r²SCAN+rVV10 predicts that the P21/c phase of ZrO2 (coherent with the (111) plane of the polar phase at +3% biaxial strain, in its own most stable orientation) has a theoretical density of 5.952 g/cm³ and an effective polar phonon frequency of 335 1/cm.
r²SCAN+rVV10 predicts that monoclinic (P21/c) Hf0.5Zr0.5O2 with Y on 6.25% of the cation sites and compensating vacancies on 1.56% of the O sites (clamped to the polar phase's (111) plane at +2% biaxial strain, in its own lowest orientation, one quasi-random Hf15Zr15Y2O63 cell) has a theoretical density of 7.996 g/cm³ and an effective polar phonon frequency of 338 1/cm.
r²SCAN+rVV10 predicts that Sr-doped tetragonal (P42/nmc) HfO2 with Sr on 3.12% of cation sites and compensating vacancies on 1.56% of O sites (in-plane lattice fixed to the polar phase's (111) plane at +3% biaxial strain, most stable orientation of this phase, one Hf31SrO63 special quasirandom structure) (remark: the tetragonal cell is distorted, and is tetragonal only on average) has a theoretical density of 10.055 g/cm³ and an effective polar phonon frequency of 269 1/cm.
r²SCAN+rVV10 predicts that wurtzite AlN with 12.5% Be and 12.5% Sn on the cation sublattice (zero external stress, random alloy modelled by one Al36Be6Sn6N48 SQS) has a theoretical density of 3.940 g/cm³, an effective polar phonon frequency perpendicular to the c axis of 604 1/cm and an effective IR-active phonon frequency for E ∥ c of 564 1/cm.
r²SCAN+rVV10 gives wurtzite AlN with Sc on 8.33% of the cation sites ((0001) film at +2% biaxial strain, one quasi-random Al44Sc4N48 cell) a theoretical density of 3.230 g/cm³, an effective polar phonon frequency perpendicular to the c axis of 630 1/cm and an effective IR-active phonon frequency for E ∥ c of 558 1/cm.
r²SCAN+rVV10 predicts that polar orthorhombic (Pca21) Hf0.5Zr0.5O2 with Ti on 9.38% of the cation sites (stress-free, one quasi-random Zr15Hf14Ti3O64 cell) has a theoretical density of 7.873 g/cm³ and an effective polar phonon frequency of 289 1/cm.
rev-vdW-DF2 predicts that solid C8H20Sb2 (SMILES C[CH2][Sb]([CH2]C)[Sb]([CH2]C)[CH2]C) (molecular solid crystallizing in P-1, primitive cell containing 2 formula units) (remark: the crystal's bond lengths may be wrong, to judge by measurements) has a crystal density of 2.025 g/cm³ and a lowest zone-center optical phonon frequency of 31 1/cm.
r²SCAN+rVV10 predicts that La-doped polar orthorhombic ZrO2 (Pca2₁) with La on 12.5% of cation sites and charge-compensating vacancies on 3.12% of O sites ((111)-oriented film at 0% biaxial strain, single Zr28La4O62 special quasirandom structure) (remark: the polar phase is strongly distorted) has a theoretical density of 6.038 g/cm³ and an effective polar phonon frequency of 263 1/cm.
r²SCAN+rVV10 gives P21/c ZrO2 co-doped with 3.12% Y on the cation sublattice and 1.56% F on the anion sublattice (zero external stress, random alloy modelled by one Zr31YO63F SQS) a theoretical density of 5.805 g/cm³ and an effective polar phonon frequency of 347 1/cm.
r²SCAN+rVV10 predicts that Ca-doped polar orthorhombic Hf0.5Zr0.5O2 (Pca2₁) with Ca on 6.25% of cation sites and charge-compensating vacancies on 3.12% of O sites ((001)-oriented film at -2% biaxial strain, single Hf15Zr15Ca2O62 special quasirandom structure) has a theoretical density of 8.060 g/cm³ and an effective polar phonon frequency of 313 1/cm.
r²SCAN+rVV10 predicts that wurtzite AlN with 25% Zn and 25% Ti on the cation sublattice (zero external stress, random alloy modelled by one Al24Zn12Ti12N48 SQS) has a theoretical density of 4.152 g/cm³, an effective polar phonon frequency perpendicular to the c axis of 591 1/cm and an effective IR-active phonon frequency for E ∥ c of 522 1/cm.
r²SCAN+rVV10 gives tetragonal HfO2:Ce (P42/nmc, Ce at 12.5% of cations) (zero external stress, random alloy modelled by one Hf28Ce4O64 SQS) (remark: the tetragonal cell is distorted, and is tetragonal only on average) a theoretical density of 10.046 g/cm³ and an effective polar phonon frequency of 272 1/cm.